First-principles data

YCoNiGe2 [I-4m2]; r2SCAN + SOC; magnetic anisotropy constant: -0.24 MJ/m³; magnetic anisotropy energy: -0.12 meV per magnetic atom
Sc2Fe [C2/m]; r2SCAN + SOC; magnetic anisotropy constant: 0.095 MJ/m³; magnetic anisotropy energy: 0.036 meV per magnetic atom
C6H8MnN2O4S [Cmcm]; r2SCAN + SOC; magnetic anisotropy constant: 0.040 MJ/m³
TiFeNiSn [F-43m]; r2SCAN + SOC; magnetic anisotropy constant: -0.093 MJ/m³; magnetic anisotropy energy: -0.033 meV per magnetic atom
CoIrPd [Pmmn]; r2SCAN + SOC; magnetic anisotropy constant: 4.63 MJ/m³; magnetic anisotropy energy: 1.2 meV per magnetic atom; magnetic anisotropy field: 19 T; magnetic hardness parameter: 3.96; bound on the energy product: 74 kJ/m³
MnV2Te4 [C2/m]; r2SCAN + SOC; magnetic anisotropy constant: 0.86 MJ/m³; magnetic anisotropy energy: 0.32 meV per magnetic atom; magnetic anisotropy field: 3.6 T; magnetic hardness parameter: 1.75; bound on the energy product: 70 kJ/m³
CaCo2GeAs [I4mm]; r2SCAN + SOC; magnetic anisotropy constant: 0.34 MJ/m³; magnetic anisotropy energy: 0.087 meV per magnetic atom
Fe2Rh9Pd [P4/mmm]; r2SCAN + SOC; magnetic anisotropy constant: -0.37 MJ/m³; magnetic anisotropy energy: -0.19 meV per magnetic atom
CsFeH3CP2O10 [P21/c]; r2SCAN + SOC; magnetic anisotropy constant: 0.045 MJ/m³; magnetic anisotropy energy: 0.065 meV per magnetic atom
Pt2CoGa [I4/mmm]; r2SCAN + SOC; magnetic anisotropy constant: -2.65 MJ/m³; magnetic anisotropy energy: -0.92 meV per magnetic atom
FeNi14Zn [Amm2]; r2SCAN + SOC; magnetic anisotropy constant: 0.076 MJ/m³; magnetic anisotropy energy: 0.0054 meV per magnetic atom
Ta2Ni3Si [P63/mmc]; r2SCAN + SOC; magnetic anisotropy constant: -0.39 MJ/m³; magnetic anisotropy energy: -0.038 meV per magnetic atom
FeAl5 [Pmma]; r2SCAN + SOC; magnetic anisotropy constant: 0.061 MJ/m³; magnetic anisotropy energy: 0.034 meV per magnetic atom
ZrCoGe [P4/nmm]; r2SCAN + SOC; magnetic anisotropy constant: 0.019 MJ/m³; magnetic anisotropy energy: 0.0057 meV per magnetic atom
Sc12Co5Sn [Immm]; r2SCAN + SOC; magnetic anisotropy constant: 0.0079 MJ/m³; magnetic anisotropy energy: 0.0058 meV per magnetic atom
V3Rh2Pt [P4/mmm]; r2SCAN + SOC; magnetic anisotropy constant: 0.34 MJ/m³; magnetic anisotropy energy: 0.087 meV per magnetic atom